r2SCAN-D4//ωB97X-D3(BJ) gives the gas-phase ion-pair formation e⁻ + Mo(MeCp)(CO)2(NO) → Mo(CO)2(NO)⁺ + MeCp⁻ + e⁻ (remark: not checked against measurements) a reaction threshold energy from thermochemistry at 0 K of 10.16 eV.
ωB97M-V//ωB97X-D3(BJ) gives dissociative electron ionisation of an isolated NH2Br molecule giving neutral NHBr, H⁺ and 2 outgoing electrons (remark: not checked against measurements) a reaction threshold energy from thermochemistry at 0 K of 17.42 eV.
r2SCAN with a full core hole gives an O atom (neighbours Ga at 1.88 Å (which has 5 O), Zn at 2.08 Å (4 O), In at 2.12 Å (5 O), Zn at 2.44 Å (5 O)) in amorphous InGaZnO4 (defect-free, quenched sample 7, 1 eV broadening, energy scale calibrated to ZnO's measured peak) (remark: not checked against measurements; a learned potential made the glass) an oxygen K-edge photoabsorption cross section at peak 1 of 2 of 1.12 Mb and an O K-edge absorption cross section at the 2nd of 2 peaks of 0.81 Mb.
ωB97X-D3(BJ) gives gaseous AlCl(NHMe)⁻ (singlet, anion of: chloro(methylamido)aluminium) an Al–Cl separation of 2.316 Å, an Al–N separation of 1.842 Å and a Cl–Al–N angle of 94 °.
transition-state theory on HSE06-D3(BJ)//r2SCAN+rVV10 predicts that the reaction OH* + aniline → NHPh* + H2O on a-TiO2 (4.1 OH/nm²) (1.46 nm² cell, gas at 10 Pa) (remark: not checked against measurements; one patch of a glass that a learned potential made) has an E_a,des of the gaseous product at 250 °C (Arrhenius) of 0.66 eV and a log10[k_des(product) (s⁻¹)] at 250 °C of 9.2.
DFT (PBEsol) predicts that pseudomorphic Mg on bare TiN(111), ending in Ti (remark: the same calculation in r2SCAN+rVV10 missed its lab check on wetting; the slab's magnetism may be an artefact) has an energy change per atom on transferring metal from its unstrained bulk to monolayer 1 (negative when it wets) of -0.63 eV, a ΔE_f (ML 2) per atom vs. unstrained bulk metal of -0.05 eV, a ΔE_f (ML 3) per atom vs. unstrained bulk metal of 0.01 eV, a γ(1 ML/substrate) − γ(bare substrate), with μ_metal = E_bulk of -1.31 J/m2 and a first-layer binding energy per atom with respect to isolated gas-phase atoms (positive if bound) of 2.35 eV.
ωB97M-V/C-PCM//B3LYP-D4 predicts that the aqueous cleavage of the Si-B bond of Si(OH)3-BH3⁻ (a cluster model of boron-doped silicon) by water (3 further explicit waters, in pure water, direct path with no adduct) (remark: this method missed its lab check) has a Gibbs free energy of association of the separated reactants into the reactant complex at 25 °C of 8.3 kJ/mol, a Gibbs energy of the first transition state relative to the separated reactants (2 H transfers, 25 °C) of 137.2 kJ/mol, a free energy of INT1 (bond still intact) relative to isolated reactants at 25 °C of 61.6 kJ/mol, a G(TS2, 2 H transfers) − G(separated reactants) at 25 °C of 62.7 kJ/mol, a Gibbs energy of the second intermediate relative to the separated reactants (with the bond whole, 25 °C) of 25.9 kJ/mol and a Gibbs energy of the third transition state relative to the separated reactants (Si-O forms, Si-B breaks and 3 H transfers, 25 °C) of 60.4 kJ/mol.
r2SCAN+rVV10 gives layered hexagonal Al0.75Sc0.25N doped with 8.33 cat% Ga, held flat (clamped to the wurtzite phase's (0001) plane at -1% biaxial strain, one quasi-random Al32Sc12Ga4N48 cell) an average Bader charge per Al atom of 2.52 e, an average Bader charge per Ga atom of 1.70 e, an average Bader charge per Sc atom of 1.85 e and an average Bader charge per N atom of -2.28 e.
HISS + transition-state theory with a kT/h prefactor predicts that a Ge dangling bond back-bonded to three O atoms near the GeO2/Ge(001) interface (3.7 Å into the amorphous GeO2 from interface 2, total charge 0, reaction: Ge-H → bare Ge + H on a nearby anion) (remark: one path at one site in one model; not checked against measurements) has a log10(k_forward [s⁻¹]), ZPE included, at 125 °C of -3.4 and a log10(k_forward [s⁻¹]), ZPE included, at 400 °C of 3.5.
transition-state theory on optB88-vdW//r2SCAN+rVV10 gives the reaction N-H* + SiMe3(NMe2) → N-SiMe3* + HNMe2 (SiMe3(NMe2) = (dimethylamino)trimethylsilane) on α-cristobalite SiO2(101) with a surface NH2 density of 4.9 nm⁻² (1.63 nm² cell, gas at 10 Pa) (remark: not checked against measurements; the slab has a lower form; the surface is metastable, as it has a lower form) an E_a,des of the gaseous product at 250 °C (Arrhenius) of 0.39 eV and a log10[k_des(product) (s⁻¹)] at 250 °C of 12.3.
B2GP-PLYP-D3(BJ)//ωB97X-D3(BJ) gives the gas-phase dissociative ionization e⁻ + InMe2(StBu) → InMe2 + StBu⁺ (rearranged) + 2 e⁻ (remark: not checked against measurements) a reaction threshold energy from thermochemistry at 0 K of 9.58 eV.
r2SCAN on r2SCAN+rVV10 geometries gives a surface Cu atom (bonded to 9 Cu, and to Si of the adsorbate; level with the adsorbate-free surface's top heavy atom; Cu-Cu 2.49 to 2.60 Å, Cu-adsorbate Si 2.27 Å) beside reacted SiH3Cl (split into ClH2Si (on Cu) and H (on Cu)) on adsorbate-free Cu(111) (coverage 1.14 per nm²) (remark: other products may be lower) a Bader effective charge of copper in the ground state of -0.16 e and a q_Bader(Cu) with the core hole (hole charge included) of 0.37 e.